## CdHgSSe [Pmm2]
revPBE results
shear modulus (Hill average): 13.58 GPa
Young's modulus (Hill average): 37.01 GPa
Poisson's ratio (Hill average): 0.362
longitudinal speed of sound in a polycrystal: 3.240 km/s
transverse speed of sound in a polycrystal: 1.506 km/s
elastic Debye temperature: 163.6 K

## MgMnSe2 [I41/amd]
GGA-PBE results
volume: 20 Å³/atom

## Cu2GaInO4 [P-3m1], -1.2% uniaxial strain along [1-100]
GGA-PBEsol results
remark: doubtful
hole mass (harmonic mean over directions): 2.901 m_e

## FeMnNiPt [Pmmm], +1.2% biaxial strain in the (001) plane
PET-OMat-S (machine-learned potential) results
energy relative to the unstrained cell: 2.791 meV/atom
mean in-plane stress, positive in tension: 2.644 GPa

## half-Heusler FeSbTa
GW (G0W0 from PBE) results
calculated smallest direct gap: 1.059 eV

## Hg3SSe2 [P-3m1], on the lattice of Cd3SSe2
r²SCAN results
mean distance to the nearest neighbour: 2.795 Å
mean distance from the Hg site to its 6 nearest neighbours: 2.808 Å

## As2BGa [R3m], -1% biaxial strain in the (10-10) plane
CHGNet 0.3.0 (machine-learned potential) results
remark: without LO-TO splitting
top optical phonon: 476 cm-1

## AgGaNiPd [Cm]
GGA-PBE results
calculated band gap: 0.0 eV